When monoclinic WAlB3 (Cm, no. 8) (cell parameters taken from CrAlB3) is calculated with DFT-PBEsol, the average distance from each atom to its closest neighbor is 1.903 angstrom and the mean distance d_avg of the 11 nearest atoms from the W site is 2.291 angstrom.
When rhombohedral LuV (R-3m, no. 166) (cell parameters taken from ScV) is calculated with DFT-PBEsol (remark: doubtful), the average distance from each atom to its closest neighbor is 2.897 angstrom and the mean distance d_avg of the 12 nearest atoms from the Lu site is 2.901 angstrom.
When tetragonal KNbO3 is calculated with DFT-PBEsol (remark: doubtful), the average distance from each atom to its closest neighbor is 2.082 angstrom and the minimum pair distance r_min around Nb sites is 1.837 angstrom.
We ran rev-vdW-DF2 on CrSe2 (P-3m1) (+3% biaxial strain in the (0001) plane, other dimensions held) and found that its average distance from each atom to its closest neighbor is 2.505 angstrom, its shortest Se–neighbor distance in the first coordination shell is 2.505 angstrom and its longest Se bond length in the first coordination shell is 2.505 angstrom.